First-principles data

CaZn2O3 [P31m] by GGA-PBEsol (remark: doubtful) => hole effective mass m_h* harmonically averaged over directions 0.910 mₑ
SnC2N2Te2 [P-1] by MGGAC => hole effective mass m_h* harmonically averaged over directions 0.565 mₑ
Rb2Li2SnO4 [C2/m] by r²SCAN => hole effective mass m_h* harmonically averaged over directions 2.082 mₑ
SrPbN2 [I-42d] by LDA => hole effective mass m_h* harmonically averaged over directions 0.382 mₑ